{"compound": "diamond cubic Si", "system": "complex of a substitutional Sb dopant and the O interstitial (Sb_Si–O_i), charge +1, C1 but nearly Cs symmetry, local vibrational mode: the highest of 2, an asymmetric Si-O-Si stretch", "method": "HSE06 at r2SCAN's lattice", "harmonic vibrational frequency (64-site supercell, single k-point) [cm-1]": 1165}